Simulation summary

Crystal; Symmetry; Functional; E_f [eV atom⁻¹]
SnZnY; P63/mmc; MACE-MPA-0 (machine-learned potential); -0.54